Simulation summary

| Formula | Symmetry | Theory | Volume [Å^3/atom] |
|---|---|---|---|
| Co4Mn5S8Cl2 | #25 | r2SCAN+rVV10 | 20.3 |